DFT-HSE06 gives the oxygen-vacancy–hydrogen complex near the interface of m-HfO2(001) grown on a-SiO2 (distance to interface 1 = 1.5 Å, in m-HfO2) (remark: one site in one model; a metastable level; this method missed its lab check) a thermodynamic transition level ε(+1/0) referenced to the valence band maximum of monoclinic HfO2 of 4.78 eV.